MS2 gives YTa3O9 [P21/m] a formation energy of -3.09 eV/atom.
r²SCAN predicts that Ag2GeTe4Zn [I-4] has a formation energy of -0.22 eV/atom.
r²SCAN+U predicts that FeGe2MgO6 [C2/c] has a formation energy of -2.10 eV/atom.
r²SCAN gives Tb3Ag3Ga8 [Immm] a formation energy of -0.52 eV/atom.
r²SCAN predicts that Ca2ZnGe2O7 [P-421m] has a formation energy of -2.36 eV/atom.
r²SCAN+rVV10 gives O'-form phosphorus pentoxide a formation energy of -2.16 eV/atom. Experiment gives P4O10 (hexagonal, R3c) a formation enthalpy of -2984 kJ/mol (single crystal, 298.15 K, relative to white phosphorus).
r²SCAN gives Ag2BeS4Sn [I-4] a formation energy of -0.55 eV/atom.
r²SCAN+rVV10 predicts that AsBrCd2 [I-42d] has a formation energy of -0.44 eV/atom.
r²SCAN gives Sc6IrZnO [F-43m] a formation energy of -0.97 eV/atom.
r²SCAN+rVV10 predicts that AsTe5Zr4 [C2/m] has a formation energy of -1.11 eV/atom.
vdW-DF-cx gives SSeSi [P21/c] a formation energy of -0.53 eV/atom.
r²SCAN gives O8SnZr3 [P-43m] a formation energy of -3.23 eV/atom.